Cl-decorated interface (7.1 Cl/nm²) between two (110)-oriented C11b WSi2 crystals, from bottom to top, no twist between close-packed directions by LAK + Landauer transport (remark: the same calculation in r2SCAN missed its lab check on sharp joins of pure metals; an idealized interface; sensitive to the cell, as the crystal has few channels) -> RA 14.4 fΩ m², ⟨R⟩, average electron reflection probability 65.0 %, specific Landauer conductance (per unit area) 0.04517 ×10¹⁵ S/m²
the aqueous cleavage of the Si-N bond of Si(OH)3-N(SiH3)2 (a cluster model of silicon nitride) by water, 3 further explicit waters, in pure water, associative path by PBE0-D3(BJ)/SMD//B3LYP-D4 (remark: this method missed its lab check) -> G_rel of the reactant complex (RC) at 25 °C, with the infinitely separated reactants set to zero 3.8 kJ/mol, Gibbs free energy at 25 °C of adduct intermediate Int1 referenced to the infinitely separated reactants 93.4 kJ/mol, G(TS2) − G(separated reactants) for H transfer at 25 °C 94.8 kJ/mol, relative Gibbs energy of the adduct INT2 (25 °C, separated reactants as zero) 53.5 kJ/mol, relative Gibbs energy of TS3 (Si-N scission, 25 °C, separated reactants = 0) 56.1 kJ/mol, Gibbs free energy of the product complex relative to the separated reactants at 25 °C -14.4 kJ/mol
Zn_i in amorphous AlN, charge 0 e, most stable site in each amorphous cell, cell-averaged by r2SCAN+rVV10 on r2SCAN geometries (remark: not checked against measurements; a learned potential made the glass) -> solution energy referenced to bulk Zn 1.32 eV, dissolution energy with respect to a free Zn atom -0.36 eV
bare molybdenum(110), reaction Mo(CO)6 → Mo(CO)5* + CO* at a full inhibitor layer of pyridine (bound by pyridine → C5H4N* + ½ H2; 4.6 per nm²), less one molecule per cell,, supercell area 1.54 nm², p_gas = 10 Pa by transition-state theory on optB88-vdW//r2SCAN+rVV10 (remark: not checked against measurements; from a constrained structure, not a true saddle; the rate leaves out the wait in a deeper state, so may be far too fast; the top may be a constrained point on the way into the layer; with estimated vibrations) -> Arrhenius activation energy of the reaction from the adsorbed state at 250 °C 0.26 eV, log10 of the forward rate constant from the adsorbed state (s⁻¹) at 250 °C 8.3, log10 of the reverse rate constant in s⁻¹ at 250 °C -2.7, log10 γ (γ = reaction probability per collision) at 250 °C -3.7
Gd/Nb co-substituted Pca2₁ HfO2 (Gd on 3.12% of cation sites, Nb on 3.12% of cation sites), stress-free, Hf30GdNbO64 SQS supercell, one configuration by r2SCAN+rVV10 -> ⟨Z*⟩ of Gd 4.06 e, ⟨Z*⟩ of Hf 5.22 e, ⟨Z*⟩ of Nb 6.15 e, ⟨Z*⟩ of O -2.61 e
gaseous Pt(Me-amd)2, Me-amd: N,N'-dimethylacetamidinato by ωB97M-V//PBE0-D3(BJ) -> spin multiplicity of the lowest-energy spin state 1
NbBr + O⁺ + 2e⁻ channel in the electron ionization of gas-phase NbOBr by ωB97M-V//ωB97X-D3(BJ) (remark: not checked against measurements) -> thermodynamic threshold (T = 0 K) 21.21 eV
a-InGaZnO (In:Ga:Zn = 5:1:6), O atom (bonded to 1 In and 3 Zn at 2.01 to 2.17 Å), melt-quench model no. 1, without defects by r2SCAN (remark: such values missed their lab check; a learned potential made the glass) -> ¹⁷O C_Q 2.10 MHz, quadrupolar asymmetry 0.57
the gas-phase reaction [BCl2(OiPr)]2 → 2 BCl2(OiPr) by CCSD(T)//PBE0-D3(BJ) (remark: not checked against measurements) -> ΔH_diss at 298 K 44.1 kJ/mol
substitutional N on the O site in amorphous Ga-Zn-O (Ga:Zn = 1:1), O site originally coordinated by two Ga (1.83, 1.84 Å) and one Zn (1.98 Å), Fermi level at the CBM, referenced to ½N2 and ½O2 by HISS (remark: a learned potential made the glass; not checked against measurements, and a related check on crystals missed; one site in one model) -> charged-state formation energy (q = +1) 7.96 eV, charged-state formation energy (q = -1) 2.94 eV
Zr(NMe2)4 adsorbed on hydroxylated monoclinic HfO2(-111), with 2.3 terminal OH and 2.3 bridging OH per nm², coverage 0.76 per nm², reacted: split into ZrC6H18N3 (on Hf and O) and C2H7N (with H from the surface, unbound), 1 Zr-N bond opened by rev-vdW-DF2//r2SCAN+rVV10 (remark: not checked against measurements; other products may be lower) -> E_ads for reactive adsorption from the gas phase (negative if exothermic) -3.48 eV
CO adsorbed on H-terminated 4H-SiC(0001), with one H on each top Si atom, non-dissociative adsorption, θ = 1.02 nm⁻² by r2SCAN+rVV10 (remark: not checked against measurements) -> adsorbate binding energy Eb (more negative = stronger binding) -0.07 eV